DFT results

Ni2RuSe6 (space group Pbca) | r2SCAN meta-GGA | density 7.06 g/cm3 | energy relative to competing phases 4 meV atom⁻¹ | cohesive energy E_c 3.81 eV/atom
tetragonal BaRuP (space group P4/nmm) | r2SCAN meta-GGA | formation energy per atom -0.98 eV/atom
tetragonal Ba₂RhH₅ (space group P4/nmm) | r2SCAN meta-GGA | density 4.90 g/cm3 | energy relative to competing phases 0 meV atom⁻¹ | cohesive energy E_c 3.29 eV/atom
hexagonal SrO₂ (space group P6₃/mmc) | r2SCAN meta-GGA | theoretical E_g 3.56 eV
Li2Ni2TeO6 (space group C2) | r2SCAN+U | theoretical E_g^dir 3.21 eV
cubic Cs₂KScF₆ (space group Fm3̄m) | HSE06 hybrid DFT | magnetic moment 0.00 μ_B/atom
MgZnO2 (space group R-3m) | r2SCAN meta-GGA | magnetic moment 0.00 μ_B/atom
NiMn2F6 (space group P-421m) | DFT (PBEsol) | formation energy per atom -2.02 eV/atom